formula, case, functional, remark, "core-level As 3d5/2 binding energy (from the vacuum level of the adsorbate-free surface, calibrated to one measured line) [eV]"
bare GaAs(110), "surface As atom (bonded to 3 Ga, and to Ga of the adsorbate; 0.2 Å below the adsorbate-free surface's top heavy atom) beside reacted GaMe3 (split into C2H6Ga (on As) and CH3 (on Ga)), coverage 0.74 per nm²", HSE06 ΔSCF on r²SCAN+rVV10 geometries, "its lab check passed, but had no case like this; its calibration, in a metal, may not carry over; other products may be lower", 45.92